1. Hf$_{0.56}$La$_{0.44}$O$_{1.208}$N$_{0.381}$ glass: r²SCAN+rVV10 (remark: a learned potential made the glass) c$_v$ (harmonic, 100 K) 0.133 J g⁻¹ K⁻¹, c$_v$ (harmonic, 150 K) 0.188 J g⁻¹ K⁻¹, c$_v$ (harmonic, 200 K) 0.229 J g⁻¹ K⁻¹, c$_v$ (harmonic, 250 K) 0.258 J g⁻¹ K⁻¹, c$_v$ (harmonic, 300 K) 0.278 J g⁻¹ K⁻¹, c$_v$ (harmonic, 400 K) 0.304 J g⁻¹ K⁻¹
2. non-crystalline Ca$_{70}$Zr$_{30}$ (at.%): r2SCAN (remark: a learned potential made the glass; the alloy has partly unmixed) c$_v$ (harmonic, 500 K) 0.445 J g⁻¹ K⁻¹, c$_v$ (harmonic, 600 K) 0.446 J g⁻¹ K⁻¹
3. Ge$_{14}$Te$_{39}$Se$_{47}$ glass: r²SCAN+rVV10 (remark: a learned potential made the glass) c$_v$ (harmonic, 500 K) 0.253 J g⁻¹ K⁻¹, c$_v$ (harmonic, 600 K) 0.254 J g⁻¹ K⁻¹
4. amorphous Si67Zr17Al9Mg7 oxynitride with 28% N: r²SCAN+rVV10 (remark: a learned potential made the glass) c$_v$ (harmonic, 500 K) 0.835 J g⁻¹ K⁻¹, c$_v$ (harmonic, 600 K) 0.885 J g⁻¹ K⁻¹
5. Si$_{0.95}$Al$_{0.05}$O$_{1.136}$N$_{0.559}$ glass: r²SCAN+rVV10 (remark: a learned potential made the glass) c$_v$ (harmonic, 100 K) 0.218 J g⁻¹ K⁻¹, c$_v$ (harmonic, 150 K) 0.371 J g⁻¹ K⁻¹, c$_v$ (harmonic, 200 K) 0.505 J g⁻¹ K⁻¹, c$_v$ (harmonic, 250 K) 0.620 J g⁻¹ K⁻¹, c$_v$ (harmonic, 300 K) 0.718 J g⁻¹ K⁻¹, c$_v$ (harmonic, 400 K) 0.867 J g⁻¹ K⁻¹
6. amorphous Co67B12Fe11Ta10: r2SCAN (remark: a learned potential made the glass; some cells are partly ordered) c$_v$ (harmonic, 100 K) 0.195 J g⁻¹ K⁻¹, c$_v$ (harmonic, 150 K) 0.264 J g⁻¹ K⁻¹, c$_v$ (harmonic, 200 K) 0.303 J g⁻¹ K⁻¹, c$_v$ (harmonic, 250 K) 0.326 J g⁻¹ K⁻¹, c$_v$ (harmonic, 300 K) 0.341 J g⁻¹ K⁻¹, c$_v$ (harmonic, 400 K) 0.357 J g⁻¹ K⁻¹
7. 43.6BaO·21.2Al$_2$O$_3$·35.2HfO$_2$ glass: r²SCAN+rVV10 (remark: a learned potential made the glass) c$_v$ (harmonic, 500 K) 0.407 J g⁻¹ K⁻¹, c$_v$ (harmonic, 600 K) 0.421 J g⁻¹ K⁻¹
8. 56.2In$_2$O$_3$·34.4SiO$_2$·9.4GeO$_2$ glass: r²SCAN+rVV10 (remark: a learned potential made the glass) c$_v$ (harmonic, 100 K) 0.179 J g⁻¹ K⁻¹, c$_v$ (harmonic, 150 K) 0.260 J g⁻¹ K⁻¹, c$_v$ (harmonic, 200 K) 0.323 J g⁻¹ K⁻¹, c$_v$ (harmonic, 250 K) 0.370 J g⁻¹ K⁻¹, c$_v$ (harmonic, 300 K) 0.406 J g⁻¹ K⁻¹, c$_v$ (harmonic, 400 K) 0.455 J g⁻¹ K⁻¹
9. amorphous Si65Ge35 oxide: r²SCAN+rVV10 (remark: a learned potential made the glass) c$_v$ (harmonic, 500 K) 0.796 J g⁻¹ K⁻¹, c$_v$ (harmonic, 600 K) 0.843 J g⁻¹ K⁻¹
10. Al$_{0.91}$Zr$_{0.09}$O$_{0.756}$N$_{0.526}$ glass: r²SCAN+rVV10 (remark: a learned potential made the glass) c$_v$ (harmonic, 500 K) 0.907 J g⁻¹ K⁻¹, c$_v$ (harmonic, 600 K) 0.956 J g⁻¹ K⁻¹
11. 80.2ZnO·19.8Al$_2$O$_3$ glass: r²SCAN+rVV10 (remark: a learned potential made the glass) c$_v$ (harmonic, 500 K) 0.669 J g⁻¹ K⁻¹, c$_v$ (harmonic, 600 K) 0.693 J g⁻¹ K⁻¹
12. amorphous As40Ge18Se42: r²SCAN+rVV10 (remark: a learned potential made the glass) c$_v$ (harmonic, 500 K) 0.321 J g⁻¹ K⁻¹, c$_v$ (harmonic, 600 K) 0.323 J g⁻¹ K⁻¹
13. Ge$_{31}$Si$_9$Te$_{43}$S$_{17}$ glass: r²SCAN+rVV10 (remark: a learned potential made the glass) c$_v$ (harmonic, 500 K) 0.284 J g⁻¹ K⁻¹, c$_v$ (harmonic, 600 K) 0.287 J g⁻¹ K⁻¹
14. 64.8HfO$_2$·13.6Al$_2$O$_3$·21.6MgO glass: r²SCAN+rVV10 (remark: a learned potential made the glass) c$_v$ (harmonic, 100 K) 0.133 J g⁻¹ K⁻¹, c$_v$ (harmonic, 150 K) 0.208 J g⁻¹ K⁻¹, c$_v$ (harmonic, 200 K) 0.269 J g⁻¹ K⁻¹, c$_v$ (harmonic, 250 K) 0.316 J g⁻¹ K⁻¹, c$_v$ (harmonic, 300 K) 0.351 J g⁻¹ K⁻¹, c$_v$ (harmonic, 400 K) 0.396 J g⁻¹ K⁻¹
15. Si$_{0.9}$Al$_{0.1}$O$_{1.418}$N$_{0.355}$ glass: r²SCAN+rVV10 (remark: a learned potential made the glass) c$_v$ (harmonic, 100 K) 0.229 J g⁻¹ K⁻¹, c$_v$ (harmonic, 150 K) 0.383 J g⁻¹ K⁻¹, c$_v$ (harmonic, 200 K) 0.517 J g⁻¹ K⁻¹, c$_v$ (harmonic, 250 K) 0.631 J g⁻¹ K⁻¹, c$_v$ (harmonic, 300 K) 0.727 J g⁻¹ K⁻¹, c$_v$ (harmonic, 400 K) 0.873 J g⁻¹ K⁻¹
16. 48.6HfO$_2$·35.8TiO$_2$·15.6Ta$_2$O$_5$ glass: r²SCAN+rVV10 (remark: a learned potential made the glass) c$_v$ (harmonic, 100 K) 0.135 J g⁻¹ K⁻¹, c$_v$ (harmonic, 150 K) 0.205 J g⁻¹ K⁻¹, c$_v$ (harmonic, 200 K) 0.261 J g⁻¹ K⁻¹, c$_v$ (harmonic, 250 K) 0.304 J g⁻¹ K⁻¹, c$_v$ (harmonic, 300 K) 0.335 J g⁻¹ K⁻¹, c$_v$ (harmonic, 400 K) 0.376 J g⁻¹ K⁻¹
17. non-crystalline W$_{37}$Mo$_{26}$Fe$_{20}$Si$_{17}$: r2SCAN (remark: a learned potential made the glass; some cells are partly ordered) c$_v$ (harmonic, 100 K) 0.136 J g⁻¹ K⁻¹, c$_v$ (harmonic, 150 K) 0.174 J g⁻¹ K⁻¹, c$_v$ (harmonic, 200 K) 0.193 J g⁻¹ K⁻¹, c$_v$ (harmonic, 250 K) 0.205 J g⁻¹ K⁻¹, c$_v$ (harmonic, 300 K) 0.211 J g⁻¹ K⁻¹, c$_v$ (harmonic, 400 K) 0.219 J g⁻¹ K⁻¹
18. 70.1ZnO·14.9Ga$_2$O$_3$·14.9WO$_3$ glass: r²SCAN+rVV10 (remark: a learned potential made the glass) c$_v$ (harmonic, 100 K) 0.210 J g⁻¹ K⁻¹, c$_v$ (harmonic, 150 K) 0.294 J g⁻¹ K⁻¹, c$_v$ (harmonic, 200 K) 0.358 J g⁻¹ K⁻¹, c$_v$ (harmonic, 250 K) 0.406 J g⁻¹ K⁻¹, c$_v$ (harmonic, 300 K) 0.441 J g⁻¹ K⁻¹, c$_v$ (harmonic, 400 K) 0.486 J g⁻¹ K⁻¹
19. Ga$_{30}$S$_{70}$ glass (at.%): r²SCAN+rVV10 (remark: a learned potential made the glass) c$_v$ (harmonic, 100 K) 0.295 J g⁻¹ K⁻¹, c$_v$ (harmonic, 150 K) 0.390 J g⁻¹ K⁻¹, c$_v$ (harmonic, 200 K) 0.450 J g⁻¹ K⁻¹, c$_v$ (harmonic, 250 K) 0.486 J g⁻¹ K⁻¹, c$_v$ (harmonic, 300 K) 0.510 J g⁻¹ K⁻¹, c$_v$ (harmonic, 400 K) 0.536 J g⁻¹ K⁻¹
20. (Al$_2$O$_3$)$_{0.667}$(SiO$_2$)$_{0.333}$ glass: r²SCAN+rVV10 (remark: a learned potential made the glass) c$_v$ (harmonic, 500 K) 1.01 J g⁻¹ K⁻¹, c$_v$ (harmonic, 600 K) 1.06 J g⁻¹ K⁻¹
21. 81SiO$_2$·19Al$_2$O$_3$ glass: r²SCAN+rVV10 (remark: a learned potential made the glass) c$_v$ (harmonic, 500 K) 0.983 J g⁻¹ K⁻¹, c$_v$ (harmonic, 600 K) 1.05 J g⁻¹ K⁻¹
22. Si$_{52}$B$_7$N$_{23}$H$_{18}$ glass (at.%, 2.011 g/cm3): r²SCAN+rVV10 (remark: a learned potential made the glass) c$_v$ (harmonic, 500 K) 1.03 J g⁻¹ K⁻¹, c$_v$ (harmonic, 600 K) 1.09 J g⁻¹ K⁻¹
23. Ta$_{50}$Si$_{20}$N$_{30}$ glass (at.%): r2SCAN (remark: a learned potential made the glass) c$_v$ (harmonic, 500 K) 0.230 J g⁻¹ K⁻¹, c$_v$ (harmonic, 600 K) 0.235 J g⁻¹ K⁻¹
24. amorphous Al78B10Li7Si5 oxide: r²SCAN+rVV10 (remark: a learned potential made the glass) c$_v$ (harmonic, 100 K) 0.240 J g⁻¹ K⁻¹, c$_v$ (harmonic, 150 K) 0.417 J g⁻¹ K⁻¹, c$_v$ (harmonic, 200 K) 0.575 J g⁻¹ K⁻¹, c$_v$ (harmonic, 250 K) 0.707 J g⁻¹ K⁻¹, c$_v$ (harmonic, 300 K) 0.812 J g⁻¹ K⁻¹, c$_v$ (harmonic, 400 K) 0.962 J g⁻¹ K⁻¹
25. Si$_{11}$As$_6$Se$_{83}$ glass: r²SCAN+rVV10 (remark: a learned potential made the glass) c$_v$ (harmonic, 100 K) 0.227 J g⁻¹ K⁻¹, c$_v$ (harmonic, 150 K) 0.271 J g⁻¹ K⁻¹, c$_v$ (harmonic, 200 K) 0.295 J g⁻¹ K⁻¹, c$_v$ (harmonic, 250 K) 0.309 J g⁻¹ K⁻¹, c$_v$ (harmonic, 300 K) 0.318 J g⁻¹ K⁻¹, c$_v$ (harmonic, 400 K) 0.327 J g⁻¹ K⁻¹
26. (In$_2$O$_3$)$_{0.852}$(HfO$_2$)$_{0.148}$ glass: r²SCAN+rVV10 (remark: a learned potential made the glass) c$_v$ (harmonic, 100 K) 0.159 J g⁻¹ K⁻¹, c$_v$ (harmonic, 150 K) 0.230 J g⁻¹ K⁻¹, c$_v$ (harmonic, 200 K) 0.283 J g⁻¹ K⁻¹, c$_v$ (harmonic, 250 K) 0.322 J g⁻¹ K⁻¹, c$_v$ (harmonic, 300 K) 0.349 J g⁻¹ K⁻¹, c$_v$ (harmonic, 400 K) 0.382 J g⁻¹ K⁻¹
27. 64.6HfO$_2$·11.6Al$_2$O$_3$·10.4Nb$_2$O$_5$·13.4ZrO$_2$ glass: r²SCAN+rVV10 (remark: a learned potential made the glass) c$_v$ (harmonic, 500 K) 0.416 J g⁻¹ K⁻¹, c$_v$ (harmonic, 600 K) 0.432 J g⁻¹ K⁻¹
28. 44.9Al$_2$O$_3$·40.6SiO$_2$·14.5ZrO$_2$ glass: r²SCAN+rVV10 (remark: a learned potential made the glass) c$_v$ (harmonic, 500 K) 0.908 J g⁻¹ K⁻¹, c$_v$ (harmonic, 600 K) 0.959 J g⁻¹ K⁻¹
29. 58.8Y$_2$O$_3$·9.2Al$_2$O$_3$·16.8ZrO$_2$·15.1HfO$_2$ glass: r²SCAN+rVV10 (remark: a learned potential made the glass) c$_v$ (harmonic, 100 K) 0.181 J g⁻¹ K⁻¹, c$_v$ (harmonic, 150 K) 0.277 J g⁻¹ K⁻¹, c$_v$ (harmonic, 200 K) 0.349 J g⁻¹ K⁻¹, c$_v$ (harmonic, 250 K) 0.400 J g⁻¹ K⁻¹, c$_v$ (harmonic, 300 K) 0.436 J g⁻¹ K⁻¹, c$_v$ (harmonic, 400 K) 0.481 J g⁻¹ K⁻¹
30. Si$_{74}$N$_{26}$ glass (at.%, 2.586 g/cm3): r²SCAN+rVV10 (remark: a learned potential made the glass) c$_v$ (harmonic, 100 K) 0.244 J g⁻¹ K⁻¹, c$_v$ (harmonic, 150 K) 0.407 J g⁻¹ K⁻¹, c$_v$ (harmonic, 200 K) 0.539 J g⁻¹ K⁻¹, c$_v$ (harmonic, 250 K) 0.639 J g⁻¹ K⁻¹, c$_v$ (harmonic, 300 K) 0.715 J g⁻¹ K⁻¹, c$_v$ (harmonic, 400 K) 0.817 J g⁻¹ K⁻¹
31. non-crystalline Co$_{68}$B$_{32}$: r2SCAN (remark: a learned potential made the glass) c$_v$ (harmonic, 100 K) 0.216 J g⁻¹ K⁻¹, c$_v$ (harmonic, 150 K) 0.320 J g⁻¹ K⁻¹, c$_v$ (harmonic, 200 K) 0.390 J g⁻¹ K⁻¹, c$_v$ (harmonic, 250 K) 0.437 J g⁻¹ K⁻¹, c$_v$ (harmonic, 300 K) 0.469 J g⁻¹ K⁻¹, c$_v$ (harmonic, 400 K) 0.508 J g⁻¹ K⁻¹
32. (ZrO$_2$)$_{0.85}$(HfO$_2$)$_{0.15}$ glass: r²SCAN+rVV10 (remark: a learned potential made the glass) c$_v$ (harmonic, 100 K) 0.160 J g⁻¹ K⁻¹, c$_v$ (harmonic, 150 K) 0.252 J g⁻¹ K⁻¹, c$_v$ (harmonic, 200 K) 0.325 J g⁻¹ K⁻¹, c$_v$ (harmonic, 250 K) 0.378 J g⁻¹ K⁻¹, c$_v$ (harmonic, 300 K) 0.416 J g⁻¹ K⁻¹, c$_v$ (harmonic, 400 K) 0.464 J g⁻¹ K⁻¹